{"compound": "P63mc ZnS(10-10) [4H polytype] on R-3m RbHoSe2(0001)", "method": "r²SCAN+rVV10 with HSE06 band edges", "remark": "4f levels left out", "valence band lineup (ZnS measured from RbHoSe2) [eV]": -3.34, "conduction band lineup (ZnS measured from RbHoSe2) [eV]": -2.46}
{"compound": "cubic NaCl(100)/rhombohedral Ba3As2O8(01-12) stack", "method": "r²SCAN+rVV10 with HSE06 band edges", "valence band lineup (NaCl measured from Ba3As2O8) [eV]": 0.116, "conduction band lineup (NaCl measured from Ba3As2O8) [eV]": 0.532}
{"compound": "P41212 SiO2(100) on P42/nmc HfO2(100), fit 2", "method": "r²SCAN+rVV10 with HSE06 band edges", "valence band lineup (SiO2 measured from HfO2) [eV]": 0.0534, "conduction band lineup (SiO2 measured from HfO2) [eV]": 1.30}
{"compound": "tetragonal CdZnTe2(001) [zincblende (100)]/zinc-blende ZnTe(100) stack, fit 2", "method": "r²SCAN+rVV10 with HSE06 band edges", "valence band lineup (CdZnTe2 measured from ZnTe) [eV]": -0.00491, "conduction band lineup (CdZnTe2 measured from ZnTe) [eV]": -0.510}
{"compound": "Fm-3m NaCl(100) on R-3m NaErS2(0001), fit 2", "method": "r²SCAN+rVV10 with HSE06 band edges", "remark": "4f levels left out", "valence band lineup (NaCl measured from NaErS2) [eV]": -2.28, "conduction band lineup (NaCl measured from NaErS2) [eV]": 1.27}
{"compound": "rhombohedral MgCN2(01-12)/rhombohedral RbHoSe2(10-11) stack", "method": "r²SCAN+rVV10 with HSE06 band edges", "remark": "4f levels left out", "valence band lineup (MgCN2 measured from RbHoSe2) [eV]": -0.541, "conduction band lineup (MgCN2 measured from RbHoSe2) [eV]": 1.92}
{"compound": "cubic CaS(100)/defect chalcopyrite ZnIn2Se4(001) stack, fit 2", "method": "r²SCAN+rVV10 with HSE06 band edges", "valence band lineup (CaS measured from ZnIn2Se4) [eV]": -0.848, "conduction band lineup (CaS measured from ZnIn2Se4) [eV]": 0.731}
{"compound": "trigonal BeF2(10-11)/rutile CoF2(100) stack", "method": "r²SCAN+rVV10 with HSE06 band edges", "valence band lineup (BeF2 measured from CoF2) [eV]": -3.15, "conduction band lineup (BeF2 measured from CoF2) [eV]": 2.95}
{"compound": "C2/m Al2O3(100) on F-43m BeTe(110)", "method": "r²SCAN+rVV10 with HSE06 band edges", "valence band lineup (Al2O3 measured from BeTe) [eV]": -3.68, "conduction band lineup (Al2O3 measured from BeTe) [eV]": 0.577}
{"compound": "SiO2(101) [P4_12_12]/orthorhombic As2O5(101) stack", "method": "r²SCAN+rVV10 with HSE06 band edges", "valence band lineup (SiO2 measured from As2O5) [eV]": -0.735, "conduction band lineup (SiO2 measured from As2O5) [eV]": 3.03}
{"compound": "cubic LiI(100)/cubic PbS(100) stack, fit 2", "method": "r²SCAN+rVV10 with HSE06 band edges", "valence band lineup (LiI measured from PbS) [eV]": -1.58, "conduction band lineup (LiI measured from PbS) [eV]": 2.94}
{"compound": "rhombohedral Sb2Te2Se(0001)/trigonal Ge2Sb2Te5(0001) stack", "method": "r²SCAN+rVV10 with HSE06 band edges", "valence band lineup (Sb2Te2Se measured from Ge2Sb2Te5) [eV]": -0.0640, "conduction band lineup (Sb2Te2Se measured from Ge2Sb2Te5) [eV]": -0.190}
{"compound": "F-43m ZnSe(110) on Cmc21 Ge2ON2(110)", "method": "r²SCAN+rVV10 with HSE06 band edges", "valence band lineup (ZnSe measured from Ge2ON2) [eV]": 1.10, "conduction band lineup (ZnSe measured from Ge2ON2) [eV]": -1.02}
{"compound": "trigonal La2O2Se(01-11)/cubic SiGe(110) stack", "method": "r²SCAN+rVV10 with HSE06 band edges", "valence band lineup (La2O2Se measured from SiGe) [eV]": -1.75, "conduction band lineup (La2O2Se measured from SiGe) [eV]": 0.507}
{"compound": "cubic RbF(100)/tetragonal Si3Ge(110) [diamond structure (100)] stack", "method": "r²SCAN+rVV10 with HSE06 band edges", "valence band lineup (RbF measured from Si3Ge) [eV]": -6.10, "conduction band lineup (RbF measured from Si3Ge) [eV]": 0.819}
{"compound": "scheelite CaWO4(001)/tetragonal WO3(001) stack", "method": "r²SCAN+rVV10 with HSE06 band edges", "valence band lineup (CaWO4 measured from WO3) [eV]": -0.800, "conduction band lineup (CaWO4 measured from WO3) [eV]": 3.12}
{"compound": "TiO2(101) [I4_1/amd]/antifluorite Na2Te(110) stack", "method": "r²SCAN+rVV10 with HSE06 band edges", "valence band lineup (TiO2 measured from Na2Te) [eV]": -2.73, "conduction band lineup (TiO2 measured from Na2Te) [eV]": -1.86}
{"compound": "cubic MnO(100)/TiO2(100) [P4_2/mnm] stack, fit 2", "method": "r²SCAN+rVV10 with HSE06 band edges", "valence band lineup (MnO measured from TiO2) [eV]": 1.55, "conduction band lineup (MnO measured from TiO2) [eV]": 1.18}
{"compound": "cubic NaF(100)/cubic Sc2O3(100) stack", "method": "r²SCAN+rVV10 with HSE06 band edges", "valence band lineup (NaF measured from Sc2O3) [eV]": -2.64, "conduction band lineup (NaF measured from Sc2O3) [eV]": 0.515}
{"compound": "cubic SrSe(100)/stannite Cu2CdSnTe4(001) stack", "method": "r²SCAN+rVV10 with HSE06 band edges", "valence band lineup (SrSe measured from Cu2CdSnTe4) [eV]": -1.03, "conduction band lineup (SrSe measured from Cu2CdSnTe4) [eV]": 1.40}
{"compound": "hexagonal ZnO(10-10)/monoclinic BiVO4(11-1) stack", "method": "r²SCAN+rVV10 with HSE06 band edges", "valence band lineup (ZnO measured from BiVO4) [eV]": -0.0818, "conduction band lineup (ZnO measured from BiVO4) [eV]": -0.699}
{"compound": "cubic ZnSe(110)/mullite-type Bi2Al4O9(010) stack", "method": "r²SCAN+rVV10 with HSE06 band edges", "valence band lineup (ZnSe measured from Bi2Al4O9) [eV]": 1.59, "conduction band lineup (ZnSe measured from Bi2Al4O9) [eV]": 0.0724}
{"compound": "hexagonal AlN(10-10)/orthorhombic YAlO3(110) stack", "method": "r²SCAN+rVV10 with HSE06 band edges", "valence band lineup (AlN measured from YAlO3) [eV]": 1.24, "conduction band lineup (AlN measured from YAlO3) [eV]": -0.474}
{"compound": "rock-salt CdO(100)/monoclinic MgWO4(010) stack", "method": "r²SCAN+rVV10 with HSE06 band edges", "valence band lineup (CdO measured from MgWO4) [eV]": 1.76, "conduction band lineup (CdO measured from MgWO4) [eV]": -2.18}
{"compound": "orthorhombic perovskite NaMgF3(010)/tetragonal Sr2TiO4(001) stack", "method": "r²SCAN+rVV10 with HSE06 band edges", "valence band lineup (NaMgF3 measured from Sr2TiO4) [eV]": -3.85, "conduction band lineup (NaMgF3 measured from Sr2TiO4) [eV]": 2.22}
{"compound": "trigonal MgO2H2(0001)/hexagonal CdS(0001)A stack", "method": "r²SCAN+rVV10 with HSE06 band edges", "valence band lineup (MgO2H2 measured from CdS) [eV]": -0.785, "conduction band lineup (MgO2H2 measured from CdS) [eV]": 3.57}
{"compound": "hexagonal MoTe2(0001)/β-Ba2TiO4(010) stack", "method": "r²SCAN+rVV10 with HSE06 band edges", "valence band lineup (MoTe2 measured from Ba2TiO4) [eV]": 0.829, "conduction band lineup (MoTe2 measured from Ba2TiO4) [eV]": -3.73}
{"compound": "tetragonal SnO2(100)/tetragonal AlInP2(112) [zincblende (110)] stack", "method": "r²SCAN+rVV10 with HSE06 band edges", "valence band lineup (SnO2 measured from AlInP2) [eV]": -2.84, "conduction band lineup (SnO2 measured from AlInP2) [eV]": -2.18}
{"compound": "Fm-3m CaF2(111) on R-3m RbDyO2(0001), fit 2", "method": "r²SCAN+rVV10 with HSE06 band edges", "remark": "4f levels left out", "valence band lineup (CaF2 measured from RbDyO2) [eV]": -6.96, "conduction band lineup (CaF2 measured from RbDyO2) [eV]": -2.50}
{"compound": "hexagonal InGaO3(10-12)/orthorhombic Rb2S5(001) stack", "method": "r²SCAN+rVV10 with HSE06 band edges", "valence band lineup (InGaO3 measured from Rb2S5) [eV]": -1.64, "conduction band lineup (InGaO3 measured from Rb2S5) [eV]": -1.10}
{"compound": "F-43m InSb(110) on Pnma Sb2S3(100)", "method": "r²SCAN+rVV10 with HSE06 band edges", "valence band lineup (InSb measured from Sb2S3) [eV]": 1.36, "conduction band lineup (InSb measured from Sb2S3) [eV]": -0.335}
{"compound": "TiO2(101) [P4_2/mnm]/rhombohedral MgB9N(0001) stack", "method": "r²SCAN+rVV10 with HSE06 band edges", "valence band lineup (TiO2 measured from MgB9N) [eV]": -1.75, "conduction band lineup (TiO2 measured from MgB9N) [eV]": -0.734}